Crystal & Symmetry & Case & Theory & Result \\
\hline
SnV2BaO6 & P4/mmm & - & SevenNet-0 (machine-learned potential) & arithmetic mean of the Voigt and Reuss shear moduli 60.58 GPa; polycrystalline Young's modulus (Hill) 160.6 GPa; C11 195.3 GPa; C12 123.4 GPa; C13 113.8 GPa; C33 305.3 GPa \\
Ga4NP2As & P3m1 & P3m1 order with 20% unlike pairs & DFT (PBEsol) & electronic density of states near the Fermi level (within about 0.4 eV) 0.061 states/eV per atom \\
HgLi2GeS2Se2 & Fmm2 & ε_biax = -1% in the (001) plane & HSE06 hybrid DFT & atomic volume 22.7 Å³ per atom \\
ZnPd2Au5 & I4/mmm & - & r2SCAN meta-GGA & calculated density 15.96 g/cc; mean NN distance 2.816 Å; lattice parameter a 4.125 Å; average nearest-neighbor distance at the 12-coordinate Au site 2.856 Å \\
GaIn7Se4S4 & P3m1 & - & r2SCAN+D4 & calculated band-gap energy 1.05 eV \\
Nb2IrGe2 & P4/mbm & - & DFT (PBEsol) & electronic density of states near the Fermi level (within about 0.2 eV) 0.852 states/eV per atom \\
Ni2Mo3Ru3 & P4mm & fixed W3Mo3Ni2 cell & MACE-MPA-0 (machine-learned potential) & arithmetic mean of the Voigt and Reuss shear moduli 84.77 GPa; polycrystalline Young's modulus (Hill) 222.0 GPa; C11 277.8 GPa; C12 149.8 GPa; C13 151.6 GPa; C33 285.8 GPa \\
Al3InN3Sb & Cm & - & r2SCAN-L & electronic density of states near the Fermi level (within about 0.2 eV) 0.230 states/eV per atom \\